Calculated properties

When Nd2NiO6Pt [P21/c] is calculated with r2SCAN (remark: 4f moments left out), the net magnetic moment μ is 0.00 μB/atom.
We ran r2SCAN on O3ZnZr [R-3] and found that its calculated direct band gap is 4.52 eV.
When CrS6Ti2V2 [R-3] is calculated with r2SCAN, the mass density is 3.98 g/cc, the energy above the convex hull of competing phases is 42 meV atom⁻¹, the energy of cohesion is 4.99 eV/atom and the Fermi-level density of states is 0.36 per eV per atom.
When BeMgO2 [R-3m] is calculated with r2SCAN, the mean atomic volume is 10.6 Å³ per atom.